Calculated properties

DFT (r2SCAN) gives ScHf3Pt2 [Pmc21] an average volume per atom of 20.2 A^3/atom.